crystal, space group, system, method, remark, result
Y₂NiSi₂, "C2/m, monoclinic", -, DFT-PBEsol, -, mean atomic volume 18 Å3/atom
TiV₅(100) slab, "Cmmm, orthorhombic", 8.6 Å film, DFT-PBEsol, -, WF 4.8 eV
Ni2Si, P-62m, "As substituting for Si (11-fold site), 1 in 9", DFT-HSE06, doubtful: the cell isn't fully relaxed, density of states N(E) averaged over approximately EF ± 0.4 eV 0.152 states/eV per atom
TiCoGe, "Pnma, orthorhombic", -, BEEF-vdW, -, density of states N(E) averaged over approximately EF ± 0.4 eV 0.810 states/eV per atom
ScAlO3 perovskite, Pnma, -, sX-LDA, -, calculated max. energy gap near EF 6.716 eV; calculated ε(lowest unoccupied) − ε(highest occupied) 6.716 eV
TaW3Se5Te3, Pm, "neutral Ta-on-W antisite (next to 3 Se and 3 Te), 24-atom cell, from the pure elements", PET-OMat-S (machine-learned potential), doubtful: it includes the strain energy of another functional's geometry, ΔEf -0.6 eV
Nb₄W₃(0001) slab, "R3̄m, rhombohedral", 6.5 Å film, WC, -, calculated VBM–CBM gap 0.0 eV
LT-hafnium molybdate, -, -, DFT-PBEsol, -, hole effective mass mh* harmonically averaged over directions 2.777 m0
NaCl-type tin arsenide(110) slab, -, 4.0 Å film, DFT-PBEsol, -, γ_surf 0.5 J m⁻²
Sb₂SSeTe, "P1, triclinic", "neutral sulfur vacancy defect (site 1 of 3), 30-atom cell", r²SCAN+D3(BJ), -, mean radial shift ⟨Δr⟩ of the defect's first neighbours (negative if inward) -0.024 Å; maximum host-atom displacement Δr_max 0.329 Å
DyCuOSe, "P4/nmm, tetragonal", -, OFR2, not the ground state, magnetic moment per atom 1.2 μB/atom
PdAuAl₄(101) slab, "P4/mmm, tetragonal", 6.9 Å film, r²SCAN+D3(BJ)-ATM+SOC, -, density of states N(E) averaged over approximately EF ± 0.2 eV 0.498 states/eV per atom
CrZn₄, "I4/m, tetragonal", -, DFT-r2SCAN, -, unit-cell edge length a 6.011 Å; lattice parameter c 3.971 Å; ρ_calc 7.256 g/cm3; mean nearest-neighbour distance 2.662 Å; smallest interatomic separation 2.646 Å
AgCd₂GaSe₄, "Cm, monoclinic", -, DFT-PBEsol, -, mean atomic volume 26 Å3/atom
Sc₂GeN, "R3̄m, rhombohedral", "neutral germanium vacancy defect, 28-atom cell, from the pure elements", DFT-r2SCAN, -, ΔEf 1.9 eV
Ag₂ZnSiO₄, "Pc, monoclinic", "iridium dopant on a silver site (site 2 of 2), 1 in 8", DFT-HSE06, -, calculated max. energy gap near EF 1.394 eV; calculated ε(lowest unoccupied) − ε(highest occupied) 1.394 eV